First-principles data

Q: What does r2SCAN with semicore states give for an O atom (bonded to 1 In, 2 Ga and 1 Zn at 1.84 to 2.22 Å) in amorphous InGaZnO4 (cooled at 3 K/ps) (defect-free, quenched sample 4) (remark: such values missed their lab check; a learned potential made the glass)?
A: The C_Q (e²qQ/h) of ¹⁷O is 1.93 MHz.